First-principles data

CrB contact to Ga2AsSb(001) by r²SCAN -> interfacial energy per unit area (γ_int) 1.84 J/m^2
HfRu contact to ZnS(001) by r²SCAN -> interfacial energy per unit area (γ_int) 0.61 J/m^2
Sc3CoC4 contact to c-BN(110) by r²SCAN -> interfacial energy per unit area (γ_int) 1.89 J/m^2
ZrNi2Ga contact to ZnTe(001) by r²SCAN -> interfacial energy per unit area (γ_int) 0.47 J/m^2
NbAl3 contact to 6H-SiC(0001) by r²SCAN -> interfacial energy per unit area (γ_int) 1.77 J/m^2
Ti3Au contact to Cd2SeTe(110) by r²SCAN -> interfacial energy per unit area (γ_int) 0.42 J/m^2
VNi3 contact to InAlP2(001) by r²SCAN -> interfacial energy per unit area (γ_int) 0.52 J/m^2
La contact to In2AsP(110) by r²SCAN -> interfacial energy per unit area (γ_int) -3.69 J/m^2
Pt2Ga3 contact to AlGaN2(0001) by r²SCAN -> interfacial energy per unit area (γ_int) 1.45 J/m^2
Pb on InAlP2(110) by r²SCAN -> interfacial energy per unit area (γ_int) 0.61 J/m^2
ZrNi2Si2 contact to 6H-SiC(0001) by r²SCAN -> interfacial energy per unit area (γ_int) 1.44 J/m^2
MoSi2 contact to Si(001), with Y segregation by r²SCAN -> interfacial energy per unit area (γ_int) 1.33 J/m^2
La3S4 on H-terminated diamond(001) by r²SCAN -> interfacial energy per unit area (γ_int) 1.00 J/m^2
YAg contact to GaN(10-10) by r²SCAN -> interfacial energy per unit area (γ_int) -0.77 J/m^2
Os contact to AlP(110) by r²SCAN -> interfacial energy per unit area (γ_int) 1.73 J/m^2
TiB2 contact to ZnO(0001) by r²SCAN -> interfacial energy per unit area (γ_int) 0.12 J/m^2